Calculations on NaAgSc2Te2Se2 (P4/mmm) with DFT (LDA) yield a near-Fermi-level density of states (DOS, window half-width ≈ 0.4 eV) of 0.312 states/eV per atom.

Calculations on ordered Ga0.75Al0.25P0.75As0.25(010) (Cm) (d_slab = 5.9 Å) with DFT-PBE yield an E_vac − E_VBM of 5.4 eV.

Calculations on an atomically thin sheet of 1T-TiSe2 (P-3m1) (5-layer-thick film) with DFT (LDA) yield a cleaving energy of 0.3 J/m2.

Calculations on the (010) surface of FeNiB2 (Amm2) (4.3 Å film) with DFT-PBEsol yield an average nearest-neighbour interatomic distance of 1.925 Å, a film thickness t from the outermost nuclear positions of 2.857 Å and a closest atom–atom distance of 1.762 Å.

With EAM (force field), we obtain for Al3Ag(111) (Pm-3m) (d_slab = 4.7 Å) a surface formation energy of 1.0 J/m2.

With DFT-PBE, we obtain for ordered In0.6Al0.4P(11-20) (R3m) (d_slab = 6.1 Å) an EA of 4.7 eV.

With HSE03, we obtain for selenium-site antimony (site 5 of 7) in ordered MoS0.25Se1.75 (Pm) (substitution level 1/14) (remark: doubtful) a total spin moment per cell of 0.496 Bohr magnetons and a maximum local spin moment of 0.101 Bohr magnetons.

Calculations on a neutral missing silicon atom (next to 2 Co, 2 Ni and 6 Si) in CoNi3Si8 (Cmmm) (24 atoms per supercell) with DFT-PBE yield a near-Fermi-level density of states (DOS, window half-width ≈ 0.4 eV) of 0.282 states/eV per atom.